Computed values

crystal & space group & method & result \\
\hline
LaRhSi2 & P21/m & r2SCAN & ε″ (interband, 0.5 eV) 46; ε″ (interband, 0.75 eV) 32; ε″ (interband, 1 eV) 26; ε″ (interband, 1.25 eV) 21; ε″ (interband, 1.5 eV) 19; ε″ (interband, 2 eV) 16 \\
CaCoF5 & Cm & r²SCAN+U shifted to the HSE06 gap & refractive index (589 nm, 40° from c) 1.54; n$_b$(589 nm) 1.54; principal refractive index at 589 nm (42° from a) 1.62 \\